According to binary-encounter-Bethe (BEB) theory on Hartree-Fock orbitals with an ωB97M-V threshold, gaseous InMe2(StBu) (name: (tert-butanethiolato)dimethylindium) (remark: not checked against measurements) has a σ<sub>ion</sub> (total, electron impact, 70 eV) of 24.4 Å², a σ<sub>ion</sub> (total, electron impact, 100 eV) of 23.6 Å², a σ<sub>ion</sub> (total, electron impact, 200 eV) of 18.6 Å², a σ<sub>ion</sub> (total, electron impact, 500 eV) of 10.9 Å² and a σ<sub>ion</sub> (total, electron impact, 1000 eV) of 6.65 Å².
At the r2SCAN level, a single interstitial Cu atom in a-TiO<sub>2</sub> (charge +1, Fermi level at mid-gap, mean over cells' lowest sites) (remark: not checked against measurements; a learned potential made the glass) shows an incorporation energy with respect to bulk Cu of -0.47 eV and a dissolution energy with respect to a free Cu atom of -4.37 eV.
At the PBEsol ΔSCF on r2SCAN+rVV10 geometries level, a C atom (in C9H24HfN3; bonded to 3 H and C; one of 3 alike) of the adsorbed product of the step Ge-H* + Hf(NEtMe)4 → Ge-Hf(NEtMe)3* + HNEtMe on Ge(100)-(2×1) with two H atoms per dimer, one at each end (coverage 0.78 per nm²) (remark: not checked against measurements; the product may have lower forms) shows a C 1s CLS (ref.: C bonded to 3 H and 1 C in gaseous Hf(NMeEt)4) of -0.19 eV.
According to rev-vdW-DF2, the reaction Al(C2H5)Br2* → Al(C2H5)Br* + Br* on Al/Sc-terminated Al3Sc(111) (remark: this method missed its lab check) has an activation energy from the adsorbed reactant of 0.10 eV and an E<sub>TS</sub> relative to the gas-phase reactant of -1.95 eV.
According to PBEsol, random substitution of iridium by aluminum in AlIr (Pm-3m) (2.8 per 100 lattice sites, or 6% of the Ir sites) has a typical nearest-neighbor distance d(Ir–Ir) of 2.98 Å, a typical d<sub>NN</sub>(Ir→Al) of 2.58 Å and a typical nearest-neighbor distance d(Al–Al) of 2.94 Å.
At the rev-vdW-DF2 level, COOH* on Co(0001) shows a shortest O–Co bond length between adsorbate and surface of 2.12 Å, a shortest C–Co bond length between adsorbate and surface of 1.85 Å, a largest O-C bond length inside the adsorbate of 1.33 Å and an oxygen–hydrogen bond length in the adsorbate of 0.98 Å.
According to rev-vdW-DF2//r2SCAN+rVV10, the reaction Si-H* + Hf(NMe2)4 → Si-NMe2* + HfH(NMe2)3 (Hf(NMe2)4 = tetrakis(dimethylamido)hafnium) on Si0.5Ge0.5(100)-(2×1), with one H on each dimer atom (1.22 nm² cell) (remark: not checked against measurements; one random arrangement of the alloy) has a reaction energy to the fully separated products, referenced to the separated reactants of 0.37 eV.
According to PBEsol, zinc-blende AlP (F-43m) has a P-Al bond length (4 nearest Al atoms) of 2.37 Å and a P–Al bond-stretching force constant (4 nearest Al neighbours) of 6.3 eV/Å².
At the PBEsol level, Mn solute at the Rh Σ5(310)[001] STGB (fcc) (1.09 solute atoms per nm²) (remark: the same calculation in r2SCAN missed its lab check; the functionals disagree on the sign) shows a segregation energy at the most favorable segregation site, referenced to the lowest-energy bulk Rh site (negative means segregation is favorable) of 0.07 eV.
According to LDA, neodymium-doped zinc blende GaN, 33.3 at.% on the cation sublattice (stress-free, one quasi-random Ga32Nd16N48 cell) (remark: not checked against measurements) has a unit-cell edge length a of 4.749 Å.
At the harmonic transition-state theory on RPBE//rev-vdW-DF2 level, the dissociation of adsorbed CH<sub>3</sub>C(CH<sub>3</sub>)(O)N into adsorbed CH<sub>3</sub>C(CH<sub>3</sub>)N and O on Cu(111) shows a log10 of the forward rate coefficient in s⁻¹ at 200 °C of 11.0, a log10 of the forward rate coefficient in s⁻¹ at 300 °C of 11.4, a log10 of the forward rate coefficient in s⁻¹ at 400 °C of 11.7 and a base-10 logarithm of the per-site reverse rate constant in s⁻¹ at 300 °C and unit coverages of 2.9.
According to LDA, La,Ce-codoped polar orthorhombic (Pca2_1) ZrO<sub>2</sub> with La on 12.5% and Ce on 6.25% of the cation sites and compensating vacancies on 3.12% of the O sites (stress-free, one quasi-random Zr26La4Ce2O62 cell) (remark: not checked against measurements; the polar phase is strongly distorted) has a one third of the trace of the optical dielectric tensor of 5.55.
At the r2SCAN+rVV10 level, a slab model of the orthorhombic Pca21 HfO<sub>2</sub> (010) surface (free-standing, 6 cation layers) (polar axis c, bare) (remark: not checked against measurements) shows a mean cation–O bond length for 2-coordinate O at the surface of 1.98 Å, a mean QTAIM charge of surface O with 2 nearest-neighbour cations of -1.23 e, a mean cation–O bond length for 4-coordinate O at the surface of 2.21 Å and a mean QTAIM charge of surface O with 4 nearest-neighbour cations of -1.36 e.
According to transition-state theory on r2SCAN+rVV10, the reaction GeH3* + H* → GeH2* + H2(g) (elimination from an adsorbed fragment; the group's H leaves with the other site's H, and its Ge atom bonds to that site) at the two atoms of one dimer (Si-GeH3 and Si-H) on hydrogen-passivated (2×1) reconstruction of the silicon (001) surface, outside the reaction site (2.36 nm² cell) (remark: not checked against measurements; a lower path may exist; the saddle may be that of another motion) has a decadic logarithm of the kinetic constant for passing over the barrier, k in s⁻¹, at 400 °C of -5.7, a decadic logarithm of the kinetic constant for passing over the barrier, k in s⁻¹, at 600 °C of -0.9, a decadic logarithm of the kinetic constant for passing over the barrier, k in s⁻¹, at 800 °C of 2.1 and a decadic logarithm of the kinetic constant for passing over the barrier, k in s⁻¹, at 1000 °C of 4.2.
According to r2SCAN+rVV10, a neutral C atom on Si's site in clean Si(001)-2×1, strained by −3.0% in its plane (2.22 nm² cell) (remark: includes a rearrangement of the surface) has a Hirshfeld charge of the C atom (in the third atomic layer (under a dimer row)) of -0.28 e.
According to r2SCAN+rVV10, wurtzite GaN with Gd on 16.7% of the cation sites ((0001) film at 0% biaxial strain, one quasi-random Ga40Gd8N48 cell, uniform polarization reversal through the layered hexagonal structure) (remark: 4f levels left out) has a transition-state cell volume normalised by the number of cation sites of 24.41 Å^3, a lattice parameter ratio c/a of the transition-state structure of 1.583 and a calculated bandgap (at the transition state) of 2.04 eV.
According to HSE06 on r2SCAN geometries, an O atom (bonded to 1 In and 3 Zn; 3.64 Å from the defect) at an O vacancy (charge +2; the missing O was bonded to 4 Zn; nearest metals Zn at 2.0 Å, Zn at 2.4 Å, Zn at 2.4 Å, Zn at 2.5 Å and Zn at 3.2 Å) in indium zinc oxide (amorphous, 1 In per 5 Zn) (remark: such values missed their lab check; a learned potential made the glass; includes a lasting rearrangement of the glass) has a ¹⁷O quadrupole coupling C_Q (eQV_zz/h) of -1.82 MHz.
At the HSE06 level, interstitial molecular O<sub>2</sub> in amorphous InGaZnO<sub>4</sub> (at a site beside a void where it rests at charge 0 as a triplet O2 molecule, with O bonded to In at 2.62 Å, and O bonded to no metal) (remark: a learned potential made the glass; not checked against measurements, and a related check on crystals missed; one site in one model; includes a lasting rearrangement of the glass) shows an effective U of the defect of -0.09 eV.
According to r2SCAN, interstitial N in CaF2 (Fm-3m) (remark: the spin is unsure; a lower state may be missing) has a number of unpaired electrons in the +2 charge state of 1, a number of unpaired electrons in the +1 charge state of 2, a number of unpaired electrons in the 0 charge state of 1, a number of unpaired electrons in the -1 charge state of 2, a number of unpaired electrons in the -2 charge state of 1 and a μ_N in the PAW sphere at defect charge state q = +2 of 0.60 Bohr magnetons.
According to RPBE on rescaled r2SCAN geometries, F trapped at a vacancy of Ti in Ti2N (P42/mnm) (remark: not checked against measurements) has a log₁₀ c<sub>v</sub> for 50% F trapping at 100 °C (c<sub>v</sub> in vacancies per host atom) of -18.4, a log₁₀ c<sub>v</sub> for 50% F trapping at 400 °C (c<sub>v</sub> in vacancies per host atom) of -10.4 and a log₁₀ c<sub>v</sub> for 50% F trapping at 800 °C (c<sub>v</sub> in vacancies per host atom) of -6.7.
According to r2SCAN, a single interstitial Cd atom in a-InGaZnO<sub>4</sub> (charge +2, mean over cells) (remark: a learned potential made the glass) has a Q<sub>Bader</sub>(Cd) at the initial minimum of the migration path of 1.29 e, a net spin moment at the initial site of the migration path of 0 Bohr magnetons, a first-neighbor distance of Cd at the starting point of the migration path of 2.18 Å and a distortion energy of the amorphous matrix in the initial state of migration of 2.15 eV.
According to ωB97M-V/SMD//B3LYP-D4, NH<sub>3</sub>-promoted Si–C hydrolysis in water of Si(OH)<sub>3</sub>-CH<sub>3</sub> (a cluster model of low-k organosilicate glass) (3 further explicit waters, etchant at 1 mol/L, associative path) (remark: this method missed its lab check) has a G(reactant complex) − G(separated reactants) at 25 °C of 14.2 kJ/mol, a Gibbs energy of activation for TS1 measured from the separated reactants (Si-O formation and H transfer, 25 °C) of 69.4 kJ/mol, a Gibbs free energy of the intermediate (adduct) relative to the separated reactants at 25 °C of 67.7 kJ/mol, a Gibbs energy of the Si–C cleavage/H-transfer transition state (TS2) at 25 °C measured from the reactants at infinite separation of 162.6 kJ/mol and a product-complex free energy at 25 °C, referenced to the free reactants of -70.3 kJ/mol.
At the ωB97X-D3(BJ) level, gaseous GeF(NH2)⁻ (doublet, anion of: amidofluorogermanium) shows a Hirshfeld charge on Ge of -0.28 e, a Hirshfeld charge on F of -0.40 e, a stockholder (Hirshfeld) charge on the amido ligand of -0.32 e, a Hirshfeld spin density on Ge of 0.88, a Hirshfeld spin density on F of 0.05 and a sum of Hirshfeld atomic spin populations over the amido ligand of 0.07.
At the r2SCAN+rVV10 level, wurtzite Al0.67Sc0.33N with Y on 16.7% of the cation sites ((0001) film at +1% biaxial strain, one quasi-random Al24Sc16Y8N48 cell) shows a cell volume normalized per cation site of 25.22 Å^3, a c/a of 1.433, a mean internal coordinate u of 0.4168 and an average in-plane stress (positive = tensile, negative = compressive) of 2.0 GPa.
According to transition-state theory with Eckart tunneling on ωB97M-V//ωB97X-D3(BJ), the gas-phase ligand-exchange reaction TiF<sub>4</sub> + Al(C<sub>2</sub>H<sub>5</sub>)<sub>3</sub> → Ti(C<sub>2</sub>H<sub>5</sub>)F<sub>3</sub> + Al(C<sub>2</sub>H<sub>5</sub>)<sub>2</sub>F (remark: not checked against measurements; overstated, as the saddle lies below the reactants) has a log10 of the ratio of reaction rate to collision rate at 100 °C in the high-pressure limit of 0.0, a log10 of the ratio of reaction rate to collision rate at 200 °C in the high-pressure limit of -0.1, a log10 of the ratio of reaction rate to collision rate at 300 °C in the high-pressure limit of -0.7 and a log10 of the ratio of reaction rate to collision rate at 400 °C in the high-pressure limit of -1.3.
According to ωB97M-V with measured sublimation enthalpies and rev-vdW-DF2's formation energy of the solid, the reaction Ti(N(CH3)2)4(g) + 1/2 [AlI3]2(g) + 3/2 H2(g) → TiAl(s) + 2 HN(CH3)2(g) + 2 CH3NCH2(g) + 3 HI(g) (remark: this method missed its lab check) has a ΔH<sub>r</sub> at 298 K of 5.69 eV.
At the DD-PBE0 level, the O-site F dopant in a-Ga<sub>2</sub>O<sub>3</sub> (at an O site originally bonded to Ga at 1.86 Å, Ga at 1.89 Å, Ga at 1.96 Å) (remark: a learned potential made the glass; not checked against measurements; one site in one model; includes a lasting rearrangement of the glass) shows a (+/-) thermodynamic transition level below the conduction band edge of 0.42 eV.
At the PBE0-D3(BJ) level, the gas-phase reaction CrO2(NMe2)2 → CrO2(NMe2) + NMe2 shows a R(Cr-N_LG) in the reactant, LG = leaving group of 1.799 Å, a total Mayer-Wiberg bond order to the leaving ligand of 0.93, a relaxed force constant of the dissociating bond of 384 N/m, a Bader fragment charge of the leaving ligand before dissociation of -0.28 e and a ΔE<sub>elec</sub> for dissociation into unrelaxed fragments of 267 kJ/mol.
According to optB88-vdW//rev-vdW-DF2, SiI<sub>2</sub>(CH<sub>3</sub>)<sub>2</sub>* dissociation into SiI<sub>2</sub>CH<sub>3</sub>* and CH<sub>3</sub>* on Mo(110) (remark: the same calculation in rev-vdW-DF2 missed its lab check; the path may rise further; it probably has a faster way to split; only an estimate, as no saddle converged; further bonds break past the saddle) has an activation energy from the adsorbed reactant of 0.34 eV and an E<sub>TS</sub> relative to the gas-phase reactant of -1.17 eV.
At the r2SCAN level, interstitial O in a heterostructure of amorphous Al<sub>2</sub>O<sub>3</sub> between TaN(001) electrodes (1.9 Å from the electrode's outer plane at interface 1, 8.0×10¹³ per cm²) (remark: one site in one model; not checked against measurements) shows an E<sub>f</sub>(E<sub>F</sub>,electrode) relative to molecular O<sub>2</sub> of -5.34 eV.
According to rev-vdW-DF2//r2SCAN+rVV10, Hf(NMe2)4 adsorbed on fluorinated wurtzite ZnO(10-10), with 11.9 F per nm² (coverage 0.50 per nm², intact) (remark: not checked against measurements; the surface is metastable, as it has a lower form; a bond of the surface opens) has an E<sub>ad</sub> (negative values indicate attraction to the surface) of -2.50 eV.
At the transition-state theory on optB88-vdW//r2SCAN+rVV10 level, the reaction MoCl5 → MoCl4* + Cl* at a full inhibitor layer of trimethylamine (bound by NMe3 → C3H8N* + ½ H2; 3.4 per nm²) on bare W(110) (1.48 nm² cell, gas at 10 Pa) (remark: not checked against measurements; the product can fall back, so it assumes a further step that takes 1 s; with estimated vibrations) shows a log10 of the net turnover frequency in s⁻¹ at 250 °C, neglecting competing reactions of -2.4, a log10 of the net turnover frequency in s⁻¹ at 400 °C, neglecting competing reactions of -1.7 and a log10 of the net turnover frequency in s⁻¹ at 550 °C, neglecting competing reactions of -1.2.